We ran DFT-r2SCAN on Ca2Zn3 [Immm] and found that its volume is 22.4 Å³ per atom.
When a neutral copper monovacancy (VCu) in As4 Cu2 Fe2 Sr3 [P-3m1] (33-atom cell) is calculated with BEEF-vdW, the density of states within about 0.4 eV of the Fermi level is 0.548 states/eV per atom, the spin polarisation near the Fermi level is -28.19 %, the net spin moment of the cell is 17.2 μB and the largest spin moment on one atom is 2.759 μB.
When the (10-10) surface of Hf6PtTe2 [P-62m] (13.2 Å film) is calculated with PET-OMat-S (machine-learned potential), the surface energy is 0.98 J/m².
We ran PET-OMAD-S (machine-learned potential) on K substituting for Ba in Ba2SrMgO [P4/mmm] (1 in 12) and found that its substitution energy is 0.69 eV.
When elemental iron (Fe) [Fm-3m] is calculated with DFT-PBEsol (remark: doubtful), the lattice constant a is 10.27 Å. Experiment gives it a = 3.59 Å (fcc, metastable fcc phase).
We ran DFT-PBEsol on a 2D sheet of Ni1 Se6 Ta2 [C2/m] (1 layer) and found that its work function is 5.31 eV.
When an ordered Zr<sub>0.25</sub>Ti<sub>0.75</sub>N(100) slab [I4/mmm] (4.3 Å film) is calculated with r2SCAN+rVV10, the work function is 2.61 eV.
We ran N12 on a Bi2 Cs1 Pb2 Rb1(010) slab [Imm2] (7.0 Å film) and found that its ionization potential is 3.07 eV.
When oxygen at the chlorine position (OCl) (site 1 of 3) in Ca1 Cl6 Cs1 Mn1 [C2] (1 in 18) is calculated with PBE0-1/3 (remark: doubtful), the computed widest gap near the Fermi level is 3.312 eV.
When platinum at the silver position (PtAg) in Ag3 Pd1 [P6<sub>3</sub>/mmc] (1 in 18) is calculated with DFT-r2SCAN, the density of states within about 0.4 eV of the Fermi level is 0.301 states/eV per atom.
When Al1 C1 N1 Nb1 [P3m1] is calculated with DFT-HSE06, the density of states within about 0.4 eV of the Fermi level is 0.380 states/eV per atom.
When a Cu1 Si1 Sr2(11-20) slab [R3m] (10.4 Å film) is calculated with DFT-PBEsol, the computed band gap is 0.00 eV.
When the (010) surface of MnFe2Co3 [Cmmm] (4.0 Å film) is calculated with DFT-r2SCAN, the work function is 4.79 eV.
When antimony at the silicon position (SbSi) in Ba1 Ca1 Cu2 Si2 [P-3m1] (1 in 8) is calculated with DFT-HSE06 (remark: doubtful: it includes the strain energy of another functional's geometry), the substitution energy is -1.43 eV.
We ran DFT-r2SCAN on Sr4GeTeI2 [P2/m] and found that its lattice constant a is 8.302 Å, its lattice constant b is 4.745 Å and its lattice constant c is 8.367 Å.
We ran DFT-PBEsol on a Co5 Mo1(10-10) slab [P-62m] (7.5 Å film) and found that its work function is 4.67 eV.
We ran DFT-HSE06 on a (110) thin film of Pd5 Sn1 (about 9 Å thick ({111} on the underlying cubic axes), with Ni for the outermost Pd) (remark: doubtful) and found that its work function is 4.32 eV.
When the (001) surface of CoPt2 [I41/amd] (17.2 Å film) is calculated with DFT-HSE06, the net moment is 0.97 μB per atom.
When the (010) surface of Ba6NO3F2 [C2/m] (11.7 Å film) is calculated with r2SCAN+D3(BJ)-ATM, the density of states within about 0.2 eV of the Fermi level is 0.313 states/eV per atom.
We ran AM05 on a L12 Co<sub>3</sub>Pd(111) slab (8.3 Å film) and found that its density of states within about 0.2 eV of the Fermi level is 1.083 states/eV per atom, its spin polarisation near the Fermi level is -72.83 % and its largest spin moment on one atom is 1.813 μB.
When arsenic at the silicon position (AsSi) (next to 4 Si) in ordered Si<sub>0.5</sub>Sn<sub>0.5</sub> [I-4] (1 in 15) is calculated with r2SCAN+rVV10 (remark: doubtful: it includes the strain energy of another functional's geometry), the substitution energy is 0.81 eV.
When Ti3CoRu2Si3 [Amm2] is calculated with SevenNet-0 (machine-learned potential) (remark: doubtful: the cell and its end members may not have kept one structure), the energy of mixing from TiCoSi and TiRuSi in the P-62m structure is 3.224 meV/atom.
We ran DFT-HSE06 on a neutral Se vacancy (6-fold site) in Cs2ZrSe3 [Cmcm] (24-atom cell, from the pure elements) and found that its defect formation energy is 3.93 eV.
When a 2D sheet of Mn1 Pt2 Se6 [C2/m] (2 layers) is calculated with rVV10, the cleavage energy is 0.44 J/m².
When Mo3 S8 Zr1 [P-6m2] is calculated with HSE06+D3(BJ), the density of states within about 0.4 eV of the Fermi level is 0.106 states/eV per atom.
We ran DFT-PBEsol on a Co5 Fe2 Si1(100) slab [Pbam] (7.2 Å film) and found that its net moment is 1.46 μB per atom.
We ran rMGGAC on As2 Fe1 Nb6 [P31m] and found that its density of states within about 0.4 eV of the Fermi level is 0.646 states/eV per atom.
We ran DFT-PBEsol on F1 Li1 Na2 Te1 [P4/mmm] and found that its shear modulus (Hill average) is 22.65 GPa, its Young's modulus (Hill average) is 55.69 GPa, its Poisson's ratio (Hill average) is 0.230, its longitudinal speed of sound in a polycrystal is 4.262 km/s, its transverse speed of sound in a polycrystal is 2.525 km/s and its elastic Debye temperature is 313.9 K.
When gallium at the cadmium position (GaCd) in Cd1 Cr2 O6 Sn1 [R3] (1 in 4) is calculated with DSH (remark: doubtful: the moment doesn't fit the electron count, so bands are partly filled on this k-mesh), the computed widest gap near the Fermi level is 3.582 eV, the computed gap between filled and empty levels is 0.000 eV, the net spin moment of the cell is 24.75 μB and the largest spin moment on one atom is 3.013 μB.
When a Mg4 Pt2 Y1(001) slab [P4<sub>2</sub>/mnm] (11.1 Å film) is calculated with r2SCAN+D3(BJ)-ATM (remark: doubtful), the density of states within about 0.2 eV of the Fermi level is 0.499 states/eV per atom.
When Ag1 Au1 Ca6 [I4/mmm] is calculated with PET-OMAD-S (machine-learned potential), the elastic constant C44 is 16.39 GPa, the Poisson's ratio (Hill average) is 0.271, the longitudinal speed of sound in a polycrystal is 3.530 km/s, the transverse speed of sound in a polycrystal is 1.979 km/s and the elastic Debye temperature is 207.2 K.
We ran DFT-r2SCAN on Bi1 Cu1 Zn1 [F-43m] and found that its volume is 20.1 Å³ per atom.